With revTPSS, we obtain for Pt$_{10}$Pd$_5$Zr$_4$Sc (#83) an average volume per atom of 15.8 Å³/atom.
With DD-r²SCANH with spin-orbit coupling, we obtain for Cs2TiMo3O12 (C2) a lowest direct band-to-band transition energy minus band gap in DD-r2SCANH of 0.03 eV.
With r²SCAN, we obtain for LiAl2TaN4 (Pmn21) a piezoelectric d coefficient for hydrostatic loading of 3.1 pC/N, a lowest principal piezoelectric d coefficient (E ∥ polar axis) of -3.4 pC/N, a maximum shear-mode piezoelectric charge coefficient of 10.2 pC/N and a maximum thickness-shear electromechanical coupling coefficient k² of 7.6 %.
With G0W0 with spin-orbit coupling, we obtain for HgZn4Te5 (R3m) a calculated bandgap energy of 1.34 eV.